Task: estimate the SCAN+rVV10 result for FeB-type titanium monoboride.
Answer: D(E) averaged from about 0.4 eV below to about 0.4 eV above EF 0.499 states/eV per atom

Q: What does r2SCAN give for Sr2Ni4GaGe (Pmm2) (1 + 1 superlattice)?
A: The volume per atom is 19 Å³/atom.

Q: What does r2SCAN give for Ge3S2Se2Sn3Te2 (Pmm2) (superlattice, 1/1 stacking)?
A: The crystallographic density Dx is 5.474 g/cm3, the mean distance to the closest neighbouring atom is 2.733 Å, the unit-cell edge length a is 4.059 Å, the cell length b is 5.953 Å, the cell length c is 13.20 Å and the average distance between Ge and its 6 nearest neighbours is 3.011 Å.

Q: What does r2SCAN give for Hf4SnZn (P4/nmm) (superlattice, 2/2 stacking)?
A: The volume per atom is 21 Å³/atom.

Q: What does LDA give for Cu2HfP2SiSnZr (Pmm2) (superlattice, 1/1 stacking)?
A: The D(E) averaged from about 0.4 eV below to about 0.4 eV above EF is 0.195 states/eV per atom.

Q: What does PBEsol give for rock-salt strontium oxide (Fm-3m)?
A: The incompressibility is 94 GPa.
Experiment gives SrO (Fm-3m) a bulk modulus of 89.26 GPa (rock salt, single crystal, 298 K, isothermal, ultrasonic pulse).

Q: What does revTPSS give for Al3FeLa (Pm-3m)?
A: The D(E) averaged from about 0.4 eV below to about 0.4 eV above EF is 0.361 states/eV per atom.

Task: estimate the r2SCAN+D3(BJ) result for a nanosheet of HgSe2Sn (bilayer, one layer rotated by 180°, Se directly above Sn) (remark: doubtful).
Answer: electron affinity 4.2 eV

Task: estimate the PBEsol+D3 result for AuC4CuRb2 (P4/mmm) (superlattice, 1/1 stacking).
Answer: CBM effective mass 0.42 m0

Task: estimate the optB88-vdW result for PbSnZr6 (P-3m1) (superlattice, 2/2 stacking).
Answer: D(E) averaged from about 0.4 eV below to about 0.4 eV above EF 1.012 states/eV per atom

Q: What does r2SCAN+rVV10 give for Cr3Si-type PtTi3?
A: The D(E) averaged from about 0.4 eV below to about 0.4 eV above EF is 1.165 states/eV per atom.

Q: What does HISS give for Cd2Nb4TiZr (P-4m2) (superlattice, 1/1 stacking)?
A: The calculated energy band gap is 0.0 eV.